With r2SCAN, we obtain for Zr2Te (Pnma) a DOS(EF) of 0.63 per eV per atom. Calculations on CaNi2O(PO4)2 (Pnma) with r2SCAN+U yield a DOS(EF) of 0.12 per eV per atom. Calculations on Co5Ni4Pt4 (I4/m) with r2SCAN yield a DOS(EF) of 0.88 per eV per atom. Calculations on LaNiSn3 (Pmn2_1) with r2SCAN yield a DOS(EF) of 0.29 per eV per atom. Calculations on YCo3C (Pm-3m) with r2SCAN yield a DOS(EF) of 0.40 per eV per atom. With r2SCAN, we obtain for SrCaAu4Sn2 (R-3m) a DOS(EF) of 0.35 per eV per atom. Calculations on Ta7Fe6B8 (P6/m) with r2SCAN yield a DOS(EF) of 0.25 per eV per atom. With r2SCAN, we obtain for Mn2Co (Cmcm) a DOS(EF) of 0.27 per eV per atom. With r2SCAN, we obtain for Ti6Mn5Ga (Immm) a DOS(EF) of 0.89 per eV per atom. Calculations on CeVOTe2 (C2/m) with r2SCAN yield a DOS(EF) of 0.64 per eV per atom. Calculations on Bi2Te3-type In2Te3 with r2SCAN+rVV10 yield a DOS(EF) of 0.22 per eV per atom. Calculations on Sc5HfGa6 (Immm) with r2SCAN yield a DOS(EF) of 0.43 per eV per atom. With r2SCAN, we obtain for Ba3Rh7Zn2 (R-3m) a DOS(EF) of 0.81 per eV per atom. With r2SCAN, we obtain for CaAgZn5 (Pnma) a DOS(EF) of 0.22 per eV per atom. With r2SCAN+rVV10, we obtain for ScMgBi2 (R3m) a DOS(EF) of 0.49 per eV per atom. With r2SCAN, we obtain for NbAu4 (I4/mmm) a DOS(EF) of 0.47 per eV per atom.